Simulation summary

compound, symmetry, case, functional, remark, result
LuCuAl, P31m, "neutral Al-on-Cu antisite (6-fold site), 27-atom cell, from the pure elements", HSE, doubtful: it includes the strain energy of another functional's geometry, formation enthalpy 0.46 eV
tetragonal Ta5Fe, P4/mmm, -, SevenNet-l3i5 (machine-learned potential), -, C44 29.23 GPa; polycrystalline Poisson's ratio ν (Hill average) 0.435; longitudinal acoustic velocity (polycrystalline average) 4.079 km/s; transverse wave speed cT in a polycrystalline solid 1.387 km/s; Debye temperature ΘD from the average sound velocity 182.8 K
cubic V7Ru, Im-3m, -, SCAN, -, D(E) averaged from about 0.4 eV below to about 0.4 eV above EF 1.288 states/eV per atom
orthorhombic In3N2P, Cmc2_1, "Pb dopant on an In site (Pb(In)) (site 3 of 3), on 1 of 12 sublattice sites", DFT-LDA, doubtful: it includes the strain energy of another functional's geometry, ΔE_sub 1.48 eV
rhombohedral BiAlO3, R3c, -, vdW-DF, -, theoretical widest gap in the density of states around EF 3.075 eV; theoretical gap between the highest occupied and lowest unoccupied levels 3.075 eV
tetragonal Sr2AgPd3Al4, P-4m2, -, r²SCAN, -, V/N 20.5 Å³ per atom
Y3Cu2, Cmmm, "(100) surface, 6.6 Å film", DFT-LDA, -, D(E) averaged from about 0.2 eV below to about 0.2 eV above EF 1.420 states/eV per atom
(010) double perovskite MgLa2PtO6 surface, -, 5.6 Å thick, HSE, -, ionisation energy 6.10 eV